r2SCAN+SOC gives BiCa2Ba2SbS in I4mm (remark: The undoped crystal's own electrons and holes change the coefficient by 10 μV/K or more up to 10¹⁸ per cm³ at 600 K and up to 10¹⁹ at 900 K, and the second set's often at heavier doping and lower temperature too. Those values hang on the gap, and on giving electrons and holes the same relaxation time. r2SCAN usually makes a gap too narrow. HSE06 gives these bands a gap of 0.56 eV) an equilibrium electron-hole pair density of the undoped crystal at 300 K of 1.7e+15 cm⁻³, an equilibrium electron-hole pair density of the undoped crystal at 600 K of 3.6e+17 cm⁻³ and an equilibrium electron-hole pair density of the undoped crystal at 900 K of 3e+18 cm⁻³.